{"compound": "the reaction MoO2Cl2(g) + 2/9 (CH3)3CNH2(g) → Mo(s) + 8/9 CO2(g) + 1/9 N2(g) + 2 HCl(g) + 2/9 H2O(g)", "method": "rev-vdW-DF2", "remark": "this method missed its lab check, putting depositions too far uphill", "electronic reaction energy [eV]": 1.88, "reaction free energy with each gas at 1 bar (200 °C) [eV]": 0.48, "reaction free energy with each gas at 1 bar (300 °C) [eV]": 0.23, "reaction free energy with each gas at 1 bar (400 °C) [eV]": -0.02}